{"compound": "La2Pd3PtSn2", "space_group": "P3m1, no. 156", "method": "DFT-r2SCAN", "width of hyperbolic range [eV]": 0.00, "mean interband ε2 from 800 to 2500 nm": 18}
{"compound": "Hf3IrCu2Al3", "space_group": "P-62m, no. 189", "method": "DFT-r2SCAN", "electrons per atom (filled shells, Hf 5d)": 3.1, "band centre from the Fermi level (filled shells, Hf 5d) [eV]": -2.14, "electrons per atom (filled shells, Ir 5d)": 8.1, "band centre from the Fermi level (filled shells, Ir 5d) [eV]": -3.35, "electrons per atom (filled shells, Cu 3d)": 9.6, "band centre from the Fermi level (filled shells, Cu 3d) [eV]": -3.59}